Calculated properties

Crystal & Symmetry & Functional & Electron band mass [m0] \\
\hline
Rb5NaC2O6F2 & Pm, #6 & DFT-PBEsol & 0.57 \\
Gd3GaO6 & R3 & hybrid DFT (HSE06) & 0.42 \\
Ba3HfZrTiO9 & P3m1, #156 & DFT-PBEsol & 0.62 \\
CdAl4As4S & R3m, #160 & DFT (r2SCAN) & 0.34 \\